First-principles data

hexagonal Li2MoN2 [P63/mmc]
functional: r2SCAN
density: 5.26 g/cm³
cohesive energy: 4.47 eV/atom

rhombohedral CaLa2S3F2 [R-3m]
functional: r2SCAN
density: 4.55 g/cm³
cohesive energy: 5.76 eV/atom